Computed values

gas-phase WOCl4 + HN(CH3)2 ⟶ WO(N(CH3)2)Cl3 + HCl was studied in ωB97X-D3(BJ), where its molar reaction entropy Δ_rS at T = 298 K and p = 1 bar equals -10.4 J/(mol K) and its zero-point energy difference (products minus reactants) equals -12.4 kJ mol⁻¹. Ni(PF3)3 + CH3CH2I → Ni(C2H5)I(PF3)3 (gas phase, oxidative addition) was studied in ωB97X-D3(BJ) (remark: the path may end in a higher isomer of the product), where its molar reaction entropy Δ_rS at T = 298 K and p = 1 bar equals -197.6 J/(mol K) and its zero-point energy difference (products minus reactants) equals 5.6 kJ mol⁻¹. Within ωB97X-D3(BJ), the gas-phase reaction Hf(CH3O)3Cp + SiH(OSiH3)3 → HfH(CH3O)2Cp + Si(OCH3)(OSiH3)3 (second reactant: a molecular model of a hydride; surface modeled: silica) is found to have a molar reaction entropy Δ_rS at T = 298 K and p = 1 bar of 11.0 J/(mol K) and a zero-point energy difference (products minus reactants) of -2.2 kJ mol⁻¹. the gas-phase ligand exchange WH(O)F3 + AlH3 → WH2(O)F2 + AlH2F was studied in ωB97X-D3(BJ), where its molar reaction entropy Δ_rS at T = 298 K and p = 1 bar equals 17.8 J/(mol K) and its zero-point energy difference (products minus reactants) equals 5.7 kJ mol⁻¹. Within ωB97X-D3(BJ) (ωB97X-V for some structures), the gas-phase oxidative addition MoCp(CO)(NO) + HBr → MoHCpBr(CO)(NO) (remark: the path may end in a higher isomer of the product) is found to have a molar reaction entropy Δ_rS at T = 298 K and p = 1 bar of -151.4 J/(mol K) and a zero-point energy difference (products minus reactants) of 10.9 kJ mol⁻¹. Within ωB97X-D3(BJ), the gas-phase protolysis Ti(CH3O)3F + CH3OH → Ti(CH3O)4 + HF is found to have a molar reaction entropy Δ_rS at T = 298 K and p = 1 bar of -14.0 J/(mol K) and a zero-point energy difference (products minus reactants) of -8.0 kJ mol⁻¹. the gas-phase protolysis Pt(MeCp)(CH3)3 + CH3OH → Pt(CH3O)(MeCp)(CH3)2 + CH4 was studied in ωB97X-D3(BJ), where its molar reaction entropy Δ_rS at T = 298 K and p = 1 bar equals -37.8 J/(mol K). the gas-phase ligand exchange NiCp(NO) + AlCl3 → NiCl(NO) + AlCpCl2 was studied in ωB97X-D3(BJ) (remark: spin-contaminated), where its molar reaction entropy Δ_rS at T = 298 K and p = 1 bar equals 26.2 J/(mol K) and its zero-point energy difference (products minus reactants) equals -0.7 kJ mol⁻¹. the gas-phase reaction LaCp2(NCO) → LaCp2 + NCO was studied in PBE0-D3(BJ) (remark: not checked against measurements), where its ΔS of reaction at T = 298 K and p = 1 bar equals 157 J/(mol K). Within ωB97X-D3(BJ), the gas-phase oxidative addition Rh(Me-amd)(CO)2 + GeH4 → RhH(Me-amd)(GeH3)(CO)2 (Me-amd: N,N'-dimethylacetamidinate) is found to have a molar reaction entropy Δ_rS at T = 298 K and p = 1 bar of -138.1 J/(mol K) and a zero-point energy difference (products minus reactants) of 5.4 kJ mol⁻¹. the homogeneous gas-phase step Sb(N(CH3)2)3 + Cl ⟶ HCl + Sb(CH3NCH2)(N(CH3)2)2 was studied in ωB97X-D3(BJ), where its molar reaction entropy Δ_rS at T = 298 K and p = 1 bar equals 36.6 J/(mol K) and its zero-point energy difference (products minus reactants) equals -18.8 kJ mol⁻¹. the gas-phase protolysis MoHCp2(OH) + H2O → MoCp2(OH)2 + H2 was studied in ωB97X-D3(BJ), where its molar reaction entropy Δ_rS at T = 298 K and p = 1 bar equals -30.0 J/(mol K) and its zero-point energy difference (products minus reactants) equals -11.7 kJ mol⁻¹. the gas-phase reaction Si(CH3)3(N(CH3)2) + SiCl(OSiH3)3 → SiCl(CH3)3 + Si(OSiH3)3(N(CH3)2) (second reactant: a molecular model of a chloride; surface modeled: silica) was studied in ωB97X-D3(BJ), where its molar reaction entropy Δ_rS at T = 298 K and p = 1 bar equals -10.7 J/(mol K). the reaction of Ti(CH3)Cl3 with CH3OH to form Ti(CH3O)Cl3 and CH4 in the gas phase was studied in ωB97X-D3(BJ), where its molar reaction entropy Δ_rS at T = 298 K and p = 1 bar equals -17.7 J/(mol K) and its zero-point energy difference (products minus reactants) equals 0.9 kJ mol⁻¹. the reaction of TaH2(CH3)Cl2 with H2 to form TaH3Cl2 and CH4 in the gas phase was studied in ωB97X-D3(BJ), where its molar reaction entropy Δ_rS at T = 298 K and p = 1 bar equals 18.6 J/(mol K) and its zero-point energy difference (products minus reactants) equals 15.7 kJ mol⁻¹. Within ωB97X-D3(BJ), the gas-phase oxidative addition Mo(CH2CHCH2)Cp(CO) + CH4 → MoH(CH2CHCH2)(CH3)Cp(CO) (remark: the path may end in a higher isomer of the product) is found to have a molar reaction entropy Δ_rS at T = 298 K and p = 1 bar of -157.3 J/(mol K) and a zero-point energy difference (products minus reactants) of 7.2 kJ mol⁻¹. the gas-phase ligand exchange HfH3(CH3O) + SiH4 → HfH4 + SiH3OCH3 was studied in ωB97X-D3(BJ), where its molar reaction entropy Δ_rS at T = 298 K and p = 1 bar equals 3.2 J/(mol K) and its zero-point energy difference (products minus reactants) equals -1.0 kJ mol⁻¹. Within ωB97X-D3(BJ), the gas-phase reaction WF6 + Si(OH)3(Si(OH)3) → W(Si(OH)3)F5 + SiF(OH)3 (second reactant: a molecular model of an oxygen vacancy, which is an Si-Si bond; surface modeled: silica) is found to have a molar reaction entropy Δ_rS at T = 298 K and p = 1 bar of 34.7 J/(mol K) and a zero-point energy difference (products minus reactants) of 0.3 kJ mol⁻¹. the gas-phase protolysis Rh(CH2CHCHCH2)Cp + PH3 → Rh(CH2CHCHCH2)(PH2) + CpH was studied in ωB97X-D3(BJ), where its molar reaction entropy Δ_rS at T = 298 K and p = 1 bar equals 43.1 J/(mol K) and its zero-point energy difference (products minus reactants) equals 3.0 kJ mol⁻¹. Within ωB97X-D3(BJ), the reaction of RhCl3 with H2O2 to form Rh(OOH)Cl2 and HCl in the gas phase (remark: a ground state's spin is unsure) is found to have a molar reaction entropy Δ_rS at T = 298 K and p = 1 bar of -21.0 J/(mol K) and a zero-point energy difference (products minus reactants) of -6.9 kJ mol⁻¹. the reaction of SiBr2I2 with HI to form SiBrI3 and HBr in the gas phase was studied in ωB97X-D3(BJ), where its molar reaction entropy Δ_rS at T = 298 K and p = 1 bar equals -4.8 J/(mol K) and its zero-point energy difference (products minus reactants) equals 1.1 kJ mol⁻¹. the gas-phase insertion TiCpCl3 + SiF2 → Ti(SiClF2)CpCl2 was studied in ωB97X-D3(BJ), where its molar reaction entropy Δ_rS at T = 298 K and p = 1 bar equals -184.7 J/(mol K) and its zero-point energy difference (products minus reactants) equals 7.3 kJ mol⁻¹. the gas-phase ligand-exchange reaction SiF4 + SiH2Cl2 → SiHF3 + SiHCl2F was studied in ωB97X-D3(BJ), where its molar reaction entropy Δ_rS at T = 298 K and p = 1 bar equals 18.8 J/(mol K) and its zero-point energy difference (products minus reactants) equals 0.5 kJ mol⁻¹. the gas-phase ligand exchange via proton transfer GaF3 + HN(CH3)2 → Ga(N(CH3)2)F2 + HF was studied in ωB97X-D3(BJ), where its molar reaction entropy Δ_rS at T = 298 K and p = 1 bar equals -16.0 J/(mol K) and its zero-point energy difference (products minus reactants) equals -7.9 kJ mol⁻¹. Within PBE0-D3(BJ), the gas-phase reaction Hf(iPr)(OMe)3 → Hf(OMe)3 + iPr (remark: not checked against measurements) is found to have a ΔS of reaction at T = 298 K and p = 1 bar of 193 J/(mol K). the gas-phase transfer of the allyl ligand from CpNi(allyl) to SiCl(CH3)3, yielding CpNiCl and Si(CH2CHCH2)(CH3)3 was studied in ωB97X-D3(BJ), where its molar reaction entropy Δ_rS at T = 298 K and p = 1 bar equals 34.4 J/(mol K) and its zero-point energy difference (products minus reactants) equals -3.0 kJ mol⁻¹. the gas-phase abstraction Ti(CH3CH(CH3)O)4 + CH3 → Ti(CH3CH(CH2)O)(CH3CH(CH3)O)3 + CH4 was studied in ωB97X-D3(BJ), where its molar reaction entropy Δ_rS at T = 298 K and p = 1 bar equals -0.4 J/(mol K) and its zero-point energy difference (products minus reactants) equals 0.8 kJ mol⁻¹. the gas-phase protonolysis Ta(N(CH3)2)5 + HI → Ta(N(CH3)2)4I + HN(CH3)2 was studied in ωB97X-D3(BJ), where its molar reaction entropy Δ_rS at T = 298 K and p = 1 bar equals 51.9 J/(mol K) and its zero-point energy difference (products minus reactants) equals 13.2 kJ mol⁻¹. Within ωB97X-D3(BJ), the gas-phase ligand-exchange reaction ZrCl4 + BBr3 → ZrBrCl3 + BBr2Cl is found to have a molar reaction entropy Δ_rS at T = 298 K and p = 1 bar of 18.3 J/(mol K) and a zero-point energy difference (products minus reactants) of 0.6 kJ mol⁻¹. the gas-phase ligand-exchange reaction WO2(CH3)Cl + Al(CH3)3 → WO2(CH3)2 + Al(CH3)2Cl was studied in ωB97X-D3(BJ), where its molar reaction entropy Δ_rS at T = 298 K and p = 1 bar equals 2.9 J/(mol K) and its zero-point energy difference (products minus reactants) equals 0.4 kJ mol⁻¹. Within ωB97X-D3(BJ), the reaction of SiHCl3 with CH3CH(CH3)OH to form SiHCl2OCH(CH3)2 and HCl in the gas phase is found to have a molar reaction entropy Δ_rS at T = 298 K and p = 1 bar of -28.9 J/(mol K). Within PBE0-D3(BJ), the gas-phase reaction TiPh(OMe)3 → Ti(OMe)3 + Ph (remark: not checked against measurements) is found to have a ΔS of reaction at T = 298 K and p = 1 bar of 181 J/(mol K).